Within DFT-r2SCAN, Bi3AsTe3 in P2_1/m is found to have an EPC constant λ at an n-type doping level of 0.1 electrons/atom (r2SCAN) of 0.81, an α²F-weighted log-average phonon energy from r2SCAN with 0.1 excess electrons per atom of 6.0 meV, a superconducting Tc from an anisotropic r2SCAN calculation with 0.1 extra electrons/atom of 3.7 K and a r2SCAN superconducting transition temperature at a doping of 0.1 electrons per atom of 3.3 K.